First-principles data

Crystal; Symmetry; Case; Functional; Remark; Result
H-free amorphous silicon oxycarbide with 9 at.% C (Si42C10O64 model); -; one CO molecule, most stable location in one simulation box, center-to-nearest-atom distance in undisturbed glass: 3.07 Å, shortest contact: C···O 2.94 Å; PBE0-D3(BJ) on r2SCAN+rVV10 geometries; "not checked against measurements; the glass is a bond-switching model; for the intact gas, which may also react with the glass"; gas insertion energy E_ins (w.r.t. the free gas, negative for binding) -0.33 eV
SiO2 in the amorphous state; -; one HF molecule, most stable location in one simulation box, center-to-nearest-atom distance in undisturbed glass: 2.57 Å, shortest contact: H···O 1.66 Å; PBE0-D3(BJ) on r2SCAN+rVV10 geometries; "not checked against measurements; a learned potential made the glass"; gas insertion energy E_ins (w.r.t. the free gas, negative for binding) -0.40 eV
Al3O3N in the amorphous state; -; one H2 molecule, most stable location in one simulation box, center-to-nearest-atom distance in undisturbed glass: 2.21 Å, shortest contact: H···O 2.04 Å; PBE0-D3(BJ) on r2SCAN+rVV10 geometries; "not checked against measurements; a learned potential made the glass; for the intact gas, which may also react with the glass"; gas insertion energy E_ins (w.r.t. the free gas, negative for binding) 0.48 eV
an extra Mg atom in amorphous Ru50Ta50; -; relaxed from the largest voids, mean over sites; PBEsol on r2SCAN geometries; "not checked against measurements; a learned potential made the glass"; E_sol (ref. bulk Mg) 0.91 eV
scandium trialuminide; Pm-3m; V_Al–B complex, 4 Al and 4 Sc around B, counting Al vacancy formation relative to pure Al, B chemical potential set by its α-rhombohedral phase; r2SCAN meta-GGA; not checked against measurements; dissolution energy neglecting zero-point vibrations 2.31 eV
TiN; Fm-3m; interstitial Cl, most stable site, Cl taken from Cl2 gas; PBEsol on rescaled r2SCAN geometries; "not checked against measurements; the small cell strains the interstitial, raising its energy"; "dissolution energy neglecting zero-point vibrations 8.19 eV; solution energy E_sol with r²SCAN ZPE 8.24 eV"
Ni_i in amorphous SiO2; -; total cell charge 0, mean over cells of the lowest-energy site; DD-PBE0 on r2SCAN geometries; "not checked against measurements; a learned potential made the glass; an electronic state is unsure; this method may prefer other sites"; E_sol (ref. free Ni atom) 0.13 eV
amorphous SiOCN (hydrogen content 11 at.%, cell composition Si40O40N18C10H14); -; one CO molecule, most stable location in one simulation box, center-to-nearest-atom distance in undisturbed glass: 3.03 Å, shortest contact: O···H 2.67 Å; rev-vdW-DF2 on r2SCAN+rVV10 geometries; "not checked against measurements; the glass is a bond-switching model; for the intact gas, which may also react with the glass"; gas insertion energy E_ins (w.r.t. the free gas, negative for binding) -0.34 eV
AuAl2; Fm-3m; F trapped at a vacancy of Al, F next to 1 Al, including the vacancy's formation, F taken from F2 gas, removed Al referred to the pure element; r2SCAN meta-GGA; not checked against measurements; dissolution energy neglecting zero-point vibrations -0.89 eV
amorphous SiBCN with 8% H (modelled as Si28B24N54C8H10); -; one Ar atom, at one cell's lowest site, centred 3.13 Å from the nearest atom of the undisturbed glass, closest contact Ar to H 3.15 Å; r2SCAN+rVV10; "not checked against measurements; the glass is a bond-switching model; bonds of the glass change; counted from a lower form of the glass"; "gas insertion energy E_ins (w.r.t. the free gas, negative for binding) -0.29 eV; zero-point energy (ZPE) contribution to the energy of solution 0.01 eV"
W_i in amorphous Ta75Si25; -; largest interstitial voids as initial sites, relaxed, arithmetic mean over sites; PBEsol on r2SCAN geometries; "not checked against measurements; a learned potential made the glass"; E_sol (ref. bulk W) 1.43 eV
an extra Al atom in amorphous La2Si2O7; -; charge +3, Fermi level at mid-gap, mean over cells' lowest sites; PBEsol on r2SCAN geometries; "not checked against measurements; a learned potential made the glass"; "E_sol (ref. bulk Al) -2.74 eV; E_sol (ref. free Al atom) -6.55 eV"